| Compound | Case | Theory | Remark | ¹⁷O quadrupole coupling constant (C_Q) [MHz] |
|---|---|---|---|---|
| amorphous InGaZnO4 generated with a cooling rate of 3 K/ps | O atom (bonded to 2 In and 1 Zn; 3.97 Å from the defect) at interstitial H (charge -1; as H on metal; nearest metals Zn at 1.6 Å, Ga at 2.0 Å, Zn at 2.2 Å, Zn at 2.8 Å and Ga at 2.9 Å) | LAK on r2SCAN geometries | such values missed their lab check; a learned potential made the glass; usually not the lowest form at this charge | 3.92 |